r2SCAN meta-GGA run on Zn4IrRhSi2 (#187) finished: real permittivity ε′ at 633 nm = 3.8, ε″(633 nm) = 11
r²SCAN+rVV10 run on Tl2Sn2Se3 (C2/m) finished: real permittivity ε′ at 633 nm = 23, ε″(633 nm) = 16
r2SCAN meta-GGA run on InNb4C2P (#187) finished: real permittivity ε′ at 633 nm = 8.5, ε″(633 nm) = 19
r2SCAN meta-GGA run on Ga2Y4Ge5 (#10) finished: real permittivity ε′ at 633 nm = -1.7, ε″(633 nm) = 26
r²SCAN+U run on TiCr2BiO8 (#65) finished: real permittivity ε′ at 633 nm = 7.2, ε″(633 nm) = 2.8
r2SCAN meta-GGA run on InAg5Ca6 (#65) finished: real permittivity ε′ at 633 nm = -7.0, ε″(633 nm) = 6.2
r2SCAN meta-GGA run on GaCo4Sr2Si3 (#99) finished: real permittivity ε′ at 633 nm = 1.4, ε″(633 nm) = 11
r2SCAN meta-GGA run on GaNb2Ta (#123) finished: real permittivity ε′ at 633 nm = -3.2, ε″(633 nm) = 29
r2SCAN meta-GGA run on Zn2AgLa2 (#12) finished: real permittivity ε′ at 633 nm = -10, ε″(633 nm) = 17
r2SCAN meta-GGA run on GaRuZr (#189) finished: real permittivity ε′ at 633 nm = 5.8, ε″(633 nm) = 24
r2SCAN meta-GGA run on IrMgBa (#129) finished: real permittivity ε′ at 633 nm = 4.3, ε″(633 nm) = 20
r2SCAN meta-GGA run on InY2Si2 (#127) finished: real permittivity ε′ at 633 nm = 5.0, ε″(633 nm) = 25
r2SCAN meta-GGA run on Zn3Pd2Ca (#191) finished: real permittivity ε′ at 633 nm = -15, ε″(633 nm) = 9.4
r2SCAN meta-GGA run on ZnPt7 (#225) finished: real permittivity ε′ at 633 nm = -21, ε″(633 nm) = 16
r2SCAN meta-GGA run on Ga2InGe2 (#139) finished: real permittivity ε′ at 633 nm = -7.0, ε″(633 nm) = 45
r2SCAN meta-GGA run on Li2IrIn (F-43m) finished: real permittivity ε′ at 633 nm = -12, ε″(633 nm) = 14